Calculated properties

r²SCAN run on Ca1 Pd4 Sn2 Zn1 (R-3m) finished: DOS at the Fermi level = 0.37 per eV per atom
r²SCAN run on As2 Ca3 Rh2 (Pbcm) finished: DOS at the Fermi level = 0.25 per eV per atom
r²SCAN run on Ba2In3Ga5 (P-4m2) finished: DOS at the Fermi level = 0.30 per eV per atom
r²SCAN run on LaPt2CuGa (I-4m2) finished: DOS at the Fermi level = 0.44 per eV per atom
r²SCAN run on Co1 P2 Ru1 Sc1 (I-4m2) finished: DOS at the Fermi level = 0.41 per eV per atom
r²SCAN run on Ga7 La2 Mg1 (P-4m2) finished: DOS at the Fermi level = 0.48 per eV per atom
r²SCAN run on HfTi3Nb2 (C2/m) finished: DOS at the Fermi level = 1.28 per eV per atom
r²SCAN run on Au1 Pd1 Sn4 (P2_1/c) finished: DOS at the Fermi level = 0.40 per eV per atom